Formula, System, Functional, Length of the shortest adsorbate-to-surface O-W bond [Å]
hexafluoroacetylacetone (enol) adsorbed on bare W(110), "coverage 0.88 per nm², intact", vdW-DF2, 2.03